{"formula": "AlMe2Cl adsorbed on fluorinated monoclinic HfO2(001), with 7.6 bridging F per nm²", "case": "coverage 0.95 per nm², intact", "xc": "RPBE-D3//r2SCAN+rVV10", "remark": "not checked against measurements; one of several forms of this termination; the surface is metastable, as it has a lower form", "energy of adsorption from one-half of an isolated [(CH3)2AlCl]2 molecule [eV]": -1.05}
{"formula": "one HF molecule on free-standing monolayer h-BN with a divacancy", "xc": "RPBE-D3(0) on r2SCAN+rVV10 geometries", "remark": "r2SCAN+rVV10 missed its lab check on the few such cases measured; the molecule can also react with the sheet", "Ead at the equilibrium physisorption distance (negative means bound) [eV]": -0.310}
{"formula": "AlCl3 adsorbed on bare α-Al2O3(0001)", "case": "coverage 0.73 per nm², intact", "xc": "r2SCAN+rVV10", "remark": "not checked against measurements", "E(adsorbate/surface) − E(surface) − ½E(Al2Cl6) [eV]": -4.98}
{"formula": "adsorbed Si atom on the Ru(0001) surface", "case": "1.7 Si atoms/nm², most stable site", "xc": "BEEF-vdW on rescaled rev-vdW-DF2 geometries", "remark": "the same calculation in rev-vdW-DF2 missed its lab check on pure metals", "adsorption energy (Si taken from solid Si, negative if exothermic) [eV]": -0.86}
{"formula": "clean GaN (11-20)", "case": "reaction GaCl(g) → GaCl* (adsorption of a growth species), 1.14 nm² cell", "xc": "HSE06-D3(BJ)//r2SCAN+rVV10", "remark": "not checked against measurements", "E_ads (negative for exothermic adsorption) [eV]": -2.14}
{"formula": "one Cl2 molecule on free-standing graphene with a six-atom hole (one ring) whose 6 rim atoms each carry one H", "xc": "HSE06-D3(BJ) on r2SCAN+rVV10 geometries", "remark": "r2SCAN+rVV10 missed its lab check on the few such cases measured; the molecule can also react with the sheet", "Ead at the equilibrium physisorption distance (negative means bound) [eV]": -0.240}
{"formula": "atomic Si on the Al-terminated θ-CuAl2(001) surface", "case": "1.4 Si atoms/nm², most stable site", "xc": "rev-vdW-DF2", "remark": "this method missed its lab check on pure metals", "adsorption energy (Si taken from solid Si, negative if exothermic) [eV]": 0.04}
{"formula": "AlCl3 on clean In0.5Ga0.5As(110)", "case": "coverage 0.69 per nm², intact", "xc": "ωB97M-V//r2SCAN+rVV10", "remark": "the same calculation in r2SCAN+rVV10 missed its lab check; the alloy is an ordered stand-in", "E(adsorbate/surface) − E(surface) − ½E(Al2Cl6) [eV]": -1.55}
{"formula": "AlCl3 adsorbed on α-quartz SiO2(10-10) with 7.6 vicinal silanols per nm²", "case": "coverage 0.76 per nm², intact", "xc": "r2SCAN+rVV10", "remark": "this method missed its lab check", "E(adsorbate/surface) − E(surface) − ½E(Al2Cl6) [eV]": -1.07}
{"formula": "AlCl3 on the fully Si–Cl terminated Si(111) surface", "case": "coverage 0.87 per nm², intact", "xc": "RPBE-D3//r2SCAN+rVV10", "remark": "not checked against measurements", "E(adsorbate/surface) − E(surface) − ½E(Al2Cl6) [eV]": 0.27}
{"formula": "AlCl3 adsorbed on amorphous Si3N4 with 4.3 F and 4.3 NH per nm²", "case": "coverage 0.86 per nm², intact", "xc": "r2SCAN+rVV10", "remark": "not checked against measurements; one small patch, and a learned potential made the glass; the surface is metastable, as it has a lower form", "E(adsorbate/surface) − E(surface) − ½E(Al2Cl6) [eV]": -1.03}
{"formula": "AlCl3 adsorbed on AlN(0001), with three F for every four top Al atoms", "case": "coverage 1.00 per nm², intact", "xc": "r2SCAN+rVV10", "remark": "not checked against measurements; partly dissociated, with a bond stretched by over 18%; the slab has an unscreened polarization field; at best metastable, as a reacted form is lower in r2SCAN+rVV10; a bond of the surface opens", "E(adsorbate/surface) − E(surface) − ½E(Al2Cl6) [eV]": -3.07}
{"formula": "single Ar atom on freestanding graphene with one C monovacancy", "xc": "HSE06-D3(BJ) on r2SCAN+rVV10 geometries", "remark": "r2SCAN+rVV10 missed its lab check on the few such cases measured", "Ead at the equilibrium physisorption distance (negative means bound) [eV]": -0.098}
{"formula": "clean AlAs (110)", "case": "reaction GaCH3(g) → GaCH3* (adsorption of a growth species), 1.36 nm² cell", "xc": "HSE06-D3(BJ)//r2SCAN+rVV10", "remark": "not checked against measurements", "E_ads (negative for exothermic adsorption) [eV]": -2.00}